Calculated properties

Within r2SCAN, hexagonal SnCdNa2 (P63/mmc, no. 194) (wavelength: 633, thickness: 10) is found to have a fraction of incident solar radiation absorbed by a flat surface of 51 %, a visible light transmittance of a 10 nm thick film of 15 % and a width of the energy window where the principal components of Re ε differ in sign of 0.00 eV. Within r2SCAN, cubic MgLi2Si (Fm-3m, no. 225) is found to have a r2SCAN square-wire resistivity ρ (w = 8 nm, T = 300 K) of 48.0 uOhm cm. rhombohedral BiSbSeS2 (R3m, no. 160) was studied in r2SCAN+rVV10, where its volume per atom equals 26.2 Å³ per atom. Within Boltzmann equation in PET-MAD (on a structure that the potential relaxed and DFT didn't), beta-yttrium pyrosilicate (temperature: 600) is found to have an average phonon thermal conductivity at 600 K from Boltzmann transport with an ML potential of 4.10 W m-1 K-1, a κph at 600 K along the most thermally conductive direction, from the BTE using a machine learning potential (MLP) of 5.20 W m-1 K-1, a min. principal κL (600 K, BTE, MLIP) of 3.20 W m-1 K-1, a κph anisotropy ratio (max/min, 600 K, MLFF + BTE) of 1.66, an average lattice thermal conductivity without isotope scattering at 600 K from the Boltzmann transport equation with a machine-learned interatomic potential of 4.10 W m-1 K-1 and an average phonon broadening relative to mode frequency at 600 K from the BTE with a machine-learning force field of 4.1 %.